| Crystal | Symmetry | System | Theory | Remark | Highest phonon wavenumber at q = 0 (without LO–TO splitting) [cm⁻¹] |
|---|---|---|---|---|---|
| Ge3 Si5 | Amm2, #38 | under uniaxial strain of -2.4% in the [010] direction | DFT-LDA | without LO-TO splitting | 483 |
| Cd3 Hg1 S2 Se2 | Pmm2, #25 | - | PBEsol+D3(BJ) | without LO-TO splitting | 291 |